{"formula": "GaLi₂S₈TlZn₄", "sg": "P4̄2m", "xc": "r2SCAN+rVV10", "volume per atom [A^3/atom]": 20.3}
{"formula": "Cd₂LiTe₄Tl", "sg": "Pmn2₁", "xc": "r2SCAN+rVV10", "E_form [eV atom⁻¹]": -0.51}
{"formula": "BaMn₂O₁₂Sr₃Ti₂", "sg": "P6₃/mmc", "xc": "DFT (r2SCAN)", "calculated band gap [eV]": 2.41}
{"formula": "(NH₄)₂C₂O₄·H₂O", "sg": "Pba2", "xc": "r2SCAN+rVV10", "volume per atom [A^3/atom]": 8.0}
{"formula": "Pd₂Ta(013) surface", "sg": "Immm", "xc": "DFT (r2SCAN)", "surface energy per unit area [J m-2]": 2.25}
{"formula": "BNOPdSr₂(001) surface", "sg": "P4/nmm", "xc": "r2SCAN+rVV10", "surface energy per unit area [J m-2]": 0.80}
{"formula": "Co₆IrMg₃P₆Zn", "sg": "R3̄m", "xc": "DFT (r2SCAN)", "total magnetic moment per atom [Bohr magnetons per atom]": 0.00}
{"formula": "Cl₂Cs₄PdTe₂", "sg": "Cmmm", "xc": "DD-r2SCANH with spin-orbit coupling", "calculated band gap [eV]": 1.54}
{"formula": "Al₃BiTe₆(101̄0) surface", "sg": "P3̄1c", "xc": "DFT (r2SCAN)", "remark": "may be polar", "surface energy per unit area [J m-2]": 0.20}
{"formula": "SbZr₃", "sg": "I4̄", "xc": "DFT (r2SCAN)", "volume per atom [A^3/atom]": 23.2}
{"formula": "Ca₃Li₄N₆Si₂", "sg": "C2/m", "xc": "an estimate of Ce³⁺'s light (r2SCAN+U ΔSCF and a learned potential's force constants)", "estimated Stokes shift for trivalent cerium [eV]": 0.21, "estimated PL linewidth of each Ce(III) doublet component at T = 300 K [meV]": 192}
{"formula": "KMnSe₂", "sg": "I4̄2d", "xc": "DFT (r2SCAN)", "remark": "the magnetic order is undecided", "total magnetic moment per atom [Bohr magnetons per atom]": 1.00}